r2SCAN-D4/SMD//B3LYP-D4 with no outer waters predicts that the aqueous conversion of [Al(HO2)3(H2O)3] (octahedral, singlet, ligand bound by 3 O, protonated at O ×3) to [Al(HO2)3(H2O)2] (trigonal bipyramidal, singlet, ligand bound by 3 O, protonated at O ×3) (balanced by liquid water; ligand, in any protonation state: peroxide) (remark: not checked against measurements) has a standard Gibbs energy change at 25 °C of -1.8 kJ/mol.
HSE06 on r2SCAN geometries predicts that an O atom (bonded to 3 Ga at 1.85 to 1.91 Å) in amorphous 1:2:1 indium-gallium-zinc oxide (quenched, defect-free, sample ID 1) (remark: such values missed their lab check; a learned potential made the glass) has a quadrupole coupling C_Q of ¹⁷O of 4.60 MHz.